First-principles data

crystal  symmetry  system  method  result  experiment
Ca<sub>3</sub>YIn<sub>4</sub>  P4/mmm, No. 123  -  DFT (r2SCAN)  theoretical density 4.99 g/cm3; decomposition energy (negative if stable) 4 meV/atom; crystal binding energy relative to isolated atoms 3.09 eV/atom; total DOS at the Fermi energy 0.47 per eV per atom  -
Cu<sub>2</sub>GaAlTe<sub>4</sub>  I-4, No. 82  -  r2SCAN+rVV10  theoretical density 5.64 g/cm3; decomposition energy (negative if stable) 1 meV/atom; crystal binding energy relative to isolated atoms 3.47 eV/atom  -
AlB2-type magnesium diboride  -  -  DFT (r2SCAN)  theoretical density 2.67 g/cm3; decomposition energy (negative if stable) -34 meV/atom; crystal binding energy relative to isolated atoms 4.87 eV/atom; total DOS at the Fermi energy 0.22 per eV per atom  density = 2.57 g/cm³, cohesive energy = 323.3 kcal/mol (derived from the formation enthalpy)
Zr<sub>4</sub>C<sub>3</sub>O  Cmmm, No. 65  -  DFT (r2SCAN)  theoretical density 6.75 g/cm3; decomposition energy (negative if stable) 4 meV/atom; total DOS at the Fermi energy 0.22 per eV per atom  -
SrGaSbO<sub>5</sub>  C2/c, No. 15  -  DFT (r2SCAN)  theoretical density 5.56 g/cm3; decomposition energy (negative if stable) -9 meV/atom; crystal binding energy relative to isolated atoms 4.94 eV/atom  -
Ho<sub>6</sub>WO<sub>12</sub>  R-3, No. 148  -  hybrid DFT (HSE06)  theoretical density 9.02 g/cm3; decomposition energy (negative if stable) -12 meV/atom  -
Mg<sub>3</sub>AlSbO<sub>7</sub>  I4mm, No. 107  -  DFT (r2SCAN)  theoretical density 4.12 g/cm3; decomposition energy (negative if stable) 426 meV/atom; crystal binding energy relative to isolated atoms 4.85 eV/atom  -
chromium dioxide (CrO<sub>2</sub>)  Pnma, No. 62  -  r2SCAN+U  theoretical density 4.47 g/cm3; decomposition energy (negative if stable) 76 meV/atom; total DOS at the Fermi energy 0.14 per eV per atom  CrO2 (P42/mnm): density = 4.9 g/cm³
Sc<sub>2</sub>Hf<sub>2</sub>N<sub>3</sub>  C2/m, No. 12  -  DFT (r2SCAN)  theoretical density 8.77 g/cm3; decomposition energy (negative if stable) 61 meV/atom; total DOS at the Fermi energy 0.28 per eV per atom  -
lithium metavanadate (LiVO<sub>3</sub>)  P2<sub>1</sub>/c, No. 14  -  DFT (r2SCAN)  theoretical density 3.02 g/cm3; decomposition energy (negative if stable) -8 meV/atom; crystal binding energy relative to isolated atoms 5.49 eV/atom  LiVO3 (C2/c): density = 3.005 g/cm³ (single crystal, Archimedes)
BiSb<sub>2</sub>Se<sub>4</sub>  R-3m, No. 166  -  r2SCAN+rVV10  theoretical density 6.52 g/cm3; decomposition energy (negative if stable) 103 meV/atom; crystal binding energy relative to isolated atoms 2.91 eV/atom; total DOS at the Fermi energy 0.44 per eV per atom  -
ThSn<sub>2</sub>O<sub>6</sub>  C2/m, No. 12  -  DFT (r2SCAN)  theoretical density 7.21 g/cm3; decomposition energy (negative if stable) 80 meV/atom; crystal binding energy relative to isolated atoms 5.84 eV/atom  -
strontium lutetium oxide (SrLu<sub>2</sub>O<sub>4</sub>)  Pnma, No. 62  -  DFT (r2SCAN)  theoretical density 8.56 g/cm3; decomposition energy (negative if stable) -26 meV/atom; crystal binding energy relative to isolated atoms 6.75 eV/atom  -
Sr<sub>2</sub>Ti<sub>3</sub>O<sub>8</sub>  C2/m, No. 12  -  DFT (r2SCAN)  theoretical density 4.29 g/cm3; decomposition energy (negative if stable) 46 meV/atom; crystal binding energy relative to isolated atoms 6.48 eV/atom  -
Sr<sub>2</sub>Mg<sub>16</sub>In  R3m, No. 160  -  DFT (r2SCAN)  theoretical density 2.33 g/cm3; decomposition energy (negative if stable) 12 meV/atom; crystal binding energy relative to isolated atoms 1.84 eV/atom; total DOS at the Fermi energy 0.42 per eV per atom  -
Nb<sub>2</sub>Te  C2/m, No. 12  -  DFT (r2SCAN)  theoretical density 8.28 g/cm3; decomposition energy (negative if stable) 19 meV/atom; crystal binding energy relative to isolated atoms 5.37 eV/atom; total DOS at the Fermi energy 0.51 per eV per atom  -
ZrTi4C5  I4/m  no spin  DFT (r2SCAN)  theoretical density 5.29 g/cm3; crystal binding energy relative to isolated atoms 7.18 eV/atom; total DOS at the Fermi energy 0.131 per eV per atom  -
HfPd<sub>15</sub>Pb<sub>4</sub>  P4/mmm, No. 123  -  DFT (r2SCAN)  theoretical density 12.98 g/cm3; decomposition energy (negative if stable) 0 meV/atom; crystal binding energy relative to isolated atoms 4.39 eV/atom; total DOS at the Fermi energy 0.17 per eV per atom  -
CaFe2O4-type CaCo<sub>2</sub>O<sub>4</sub>  -  -  DFT (r2SCAN)  theoretical density 5.66 g/cm3; decomposition energy (negative if stable) 34 meV/atom; crystal binding energy relative to isolated atoms 5.18 eV/atom  -
Sr<sub>2</sub>IrO<sub>3</sub>  Immm, No. 71  -  DFT (r2SCAN)  theoretical density 7.60 g/cm3; decomposition energy (negative if stable) 97 meV/atom; crystal binding energy relative to isolated atoms 5.39 eV/atom; total DOS at the Fermi energy 0.25 per eV per atom  -
W<sub>5</sub>Mo<sub>3</sub>  P4/mmm, No. 123  -  DFT (r2SCAN)  theoretical density 15.87 g/cm3; decomposition energy (negative if stable) 4 meV/atom; crystal binding energy relative to isolated atoms 7.10 eV/atom; total DOS at the Fermi energy 0.45 per eV per atom  -
Ta3Te2  I4/mmm  -  r2SCAN+D4  theoretical density 11.72 g/cm3; total DOS at the Fermi energy 0.46 per eV per atom  -
MgNi2O3(O2)  Cmcm  -  DFT (r2SCAN)  theoretical density 3.61 g/cm3; decomposition energy (negative if stable) 231 meV/atom; crystal binding energy relative to isolated atoms 4.35 eV/atom; total DOS at the Fermi energy 0.37 per eV per atom  -
Ni3Sn-type La<sub>3</sub>Al  -  -  DFT (r2SCAN)  theoretical density 5.95 g/cm3; decomposition energy (negative if stable) -26 meV/atom; crystal binding energy relative to isolated atoms 4.11 eV/atom; total DOS at the Fermi energy 1.15 per eV per atom  density = 5.971 g/cm³ (hexagonal, X-ray density)
CaHf<sub>4</sub>Se<sub>8</sub>  R-3m, No. 166  -  DFT (r2SCAN)  theoretical density 6.80 g/cm3; decomposition energy (negative if stable) -1 meV/atom; crystal binding energy relative to isolated atoms 5.31 eV/atom; total DOS at the Fermi energy 0.32 per eV per atom  -
CaW2B6  Immm  -  DFT-PBEsol  theoretical density 8.49 g/cm3; decomposition energy (negative if stable) 27 meV/atom; total DOS at the Fermi energy 0.30 per eV per atom  -
LuZnGaO4  R3m  -  DFT (r2SCAN)  theoretical density 7.42 g/cm3; decomposition energy (negative if stable) 40 meV/atom; crystal binding energy relative to isolated atoms 5.44 eV/atom  -
In2Se  P-3m1  -  r2SCAN+rVV10  theoretical density 6.41 g/cm3; decomposition energy (negative if stable) 49 meV/atom; crystal binding energy relative to isolated atoms 3.05 eV/atom; total DOS at the Fermi energy 0.29 per eV per atom  In2Se (phase not stated): density = 6.17 g/cm³
AgCuZnSnTe<sub>4</sub>  I-4, No. 82  -  r2SCAN+rVV10  theoretical density 6.03 g/cm3; decomposition energy (negative if stable) 26 meV/atom; crystal binding energy relative to isolated atoms 3.04 eV/atom  -
vanadium pentoxide (V<sub>2</sub>O<sub>5</sub>)  C2/m, No. 12  -  r2SCAN+rVV10  theoretical density 3.50 g/cm3; decomposition energy (negative if stable) 15 meV/atom; crystal binding energy relative to isolated atoms 5.94 eV/atom  V2O5 (Pmmn): density = 3.4 g/cm³ (given as relative density), cohesive energy = 5.56 eV per atom
DySCl  P2<sub>1</sub>/c, No. 14  -  r2SCAN+rVV10  theoretical density 5.29 g/cm3; decomposition energy (negative if stable) -2 meV/atom  -
AlVO<sub>3</sub>  R-3, No. 148  -  DFT (r2SCAN)  theoretical density 4.51 g/cm3; decomposition energy (negative if stable) 33 meV/atom; crystal binding energy relative to isolated atoms 6.31 eV/atom  -